Calculated properties

Ga7N6 (R3m, no. 160) | r²SCAN, for the best-conducting or the mean polarisation | photon energy at which the interband ε_2 reaches 1 for the best-conducting or the mean polarization: 1.19 eV | lowest plasmon energy for the most conductive or the average polarisation: 1.20 eV
CdMn3SeS3 (P3m1, no. 156) | DFT (r2SCAN) | density ρ: 4.05 g/cc | energy relative to competing phases: 35 meV per atom | cohesive energy: 3.76 eV/atom
InSn4Sb7 (P-3m1, no. 164) | r²SCAN+rVV10 | atomic volume: 28.5 Å^3/atom
Na4SrBi2 (R-3m, no. 166) | HSE06+D3 | ΔE_f: -0.65 eV/atom
Mg3HgS8 (R-3) | r²SCAN+rVV10 | modulus of elasticity in shear: 36 GPa | Young's modulus: 91 GPa
LaIrO3 (Cmcm, no. 63) | DFT (r2SCAN) | density ρ: 10.05 g/cc | cohesive energy: 6.12 eV/atom
MgZn2As2 (I41/acd, no. 142) | r²SCAN+rVV10 | ΔE_f: -0.39 eV/atom
(112)-oriented Mn6AlSi surface (P4/mmm, no. 123) | DFT (r2SCAN) | surface energy per unit area: 1.76 J/m2
Ba2LaAs2Cl (P-3m1, no. 164) | hybrid DFT (HSE06) | net magnetic moment μ: 0.00 μB per atom
BiScO4 (Cmmm, no. 65) | DFT (r2SCAN) | ΔE_f: -2.14 eV/atom
marcasite-type RuP2 | strained cells' stresses (r²SCAN) | longitudinal modulus M passed to AMSET: 404 GPa
(10-10)-oriented V3WN4 surface (P-6m2, no. 187) | DFT (r2SCAN) | surface energy per unit area: 2.76 J/m2
Rh2WO6 (P-31m), temperature: 300 | Boltzmann equation in r²SCAN+U | r2SCAN+U direction-averaged lattice thermal conductivity κ_L at room temperature: 31.3 W/(m K) | smallest principal value of the lattice thermal conductivity tensor at room temperature from the Boltzmann transport equation with r²SCAN+U: 28.02 W/(m K) | lattice thermal conductivity anisotropy κ_max/κ_min at room temperature (r2SCAN+U, BTE): 1.18 | mean phonon Γ/ω at room temperature (r2SCAN+U BTE): 0.80 % | wave-like tunneling fraction of the lattice thermal conductivity at room temperature from the Boltzmann transport equation with r2SCAN+U: 1.00 %
CaPd2In (Fm-3m, no. 225) | DFT (PBEsol) | modulus of elasticity in shear: 26 GPa | Young's modulus: 72 GPa
Li3MoO4 (Pc, no. 7) | r²SCAN+U | atomic volume: 9.2 Å^3/atom
(101)-oriented ordered TcGa0.5Al0.5Ge0.5Si0.5 surface (P4mm, no. 99) | DFT (r2SCAN) (remark: may be polar) | surface energy per unit area: 2.31 J/m2